DFT results

formula  symmetry  method  remark  result
orthorhombic BaAgScTe₃  Cmcm  HSE06  with a line 94% as strong at 74 cm⁻¹  wavenumber of the most intense Raman band calculated with HSE06 136 cm^-1
NiSnF4  P-1  r2SCAN+U  -  magnetic moment 0.00 μB/atom
BaSI  Immm  HSE06  -  calculated energy band gap 3.24 eV
orthorhombic Gd(CN₂)F  Cmcm  r2SCAN  -  ΔEf -1.82 eV atom⁻¹